DFT results

Q: What does HSE06 give for TlBi2O4Cl (P4/mmm)?
A: The theoretical lowest direct bandgap is 2.93 eV.

Task: estimate the PBE result for CrB-type NbB (010).
Answer: WF 3.90 eV
In the lab, NbB (Cmcm) shows a work function of 3.58 eV (extrapolated to 0 K from linear high-temperature dependence).

Q: What does r2SCAN give for UAu2Si2 (I4/mmm)?
A: The formation energy is -0.40 eV per atom.

Task: estimate the r²SCAN+rVV10 result for K3ScBr6 (C2).
Answer: mass density 2.90 g/cm³, energy relative to the most stable decomposition products 56 meV atom⁻¹ and cohesive energy E_c 3.52 eV per atom

Q: What does HSE with 33% exact exchange give for Zn-doped CuInSe2 (10^20.3 cm⁻³) grown at 950 °C with an anion share of 0.8 and a Cu share of 1 (remark: in holes, at the solubility limit)?
A: The base-10 logarithm of the doping limit per cm³ is 20.08.

Task: estimate the r2SCAN result for Sc3AlN (Pm-3m).
Answer: total magnetic moment per atom 0.00 μB/atom

Task: estimate the r2SCAN result for Hf2SiO6 (I41/a).
Answer: mean atomic volume 10.3 Å^3/atom

Q: What does VASP (PBEsol) give for B-segregated Σ5(310) grain boundary in Ta (two solute atoms)?
A: The boundary energy σ_GB is -1.49 J m-2, the ideal work of separation is 5.51 J m-2 and the Rice–Wang embrittling potency is -1.96 eV per solute.

Q: What does r²SCAN solubilities by mass action, with pair-diffusion equations give for Ga-doped Ge (30 nm, 4×10²⁰ cm⁻³) on P-doped Ge (1×10¹⁷ cm⁻³) annealed for 600 s at 550 °C?
A: The surface active concentration C_act is 37.9 10¹⁹ cm⁻³.

Task: estimate the RPBE result for ThNi2Si2 (103) (I4/mmm).
Answer: RPBE adsorption energy of H -0.30 eV

Task: estimate the r2SCAN result for SiO2: α-quartz with 1 C and 3 N added, and 2 O removed, structure ca518f.
Answer: energy relative to the initial configuration -4.89 eV

Task: estimate the r2SCAN result for Gd2Ni2In (Cmmm).
Answer: mean atomic volume 20.7 Å^3/atom

Task: estimate the r²SCAN+D4 result for TiTeSe (P3m1).
Answer: formation energy -1.07 eV per atom

Q: What does HSE with spin-orbit coupling, exact exchange interpolated by composition give for InAs under +0.8% strain?
A: The height of the lowest side valley (X or L) is 1.20 eV.

Task: estimate the VASP (PBE-TS) result for the SnHCl2(CH3) structure.
Answer: lattice binding energy 74.4 kJ mol⁻¹ and molar vol. 80.1 cm³/mol

Task: estimate the r2SCAN result for SrGa2 (P6/mmm).
Answer: total magnetic moment per atom 0.00 μB/atom